Calculated properties

the reaction RhCl2* → RhCl* + Cl* on Al/Rh-terminated RhAl(110) precovered with 6.9 Al(CH3) per nm², 1.01 nm² cell
functional: rev-vdW-DF2
remark: this method puts whole depositions too far uphill; an adsorbed state may be short-lived; only a state on top of the layer, and a chemisorbed one may have been missed; the layer rearranges into a higher form than its reference, and a lower one may exist
energy of reaction with all species adsorbed separately: -4.71 eV

SiH3Cl* → SiH2Cl* + H* over RuSi(110) in the CsCl structure type, Ru/Si-terminated, carrying 2.1 TMM/nm², 0.97 nm² cell, tmm: trimethylenemethane
functional: RPBE//rev-vdW-DF2
remark: not checked against measurements; it may split as it lands
energy of reaction with all species adsorbed separately: -0.15 eV